Calculated properties

compound & system & functional & remark & percentage of sites favoring the -1 charge state energetically [%] & percentage of sites favoring the +1 charge state energetically [%] \\
\hline
an O vacancy holding one H in amorphous In-Ga-Mg oxide (In:Ga:Mg = 1:1:1) & 12 sampled sites that can trap electrons, Fermi level at the conduction band minimum & DD-PBE0 & a learned potential made the glass; not checked against measurements & 83 & 17 \\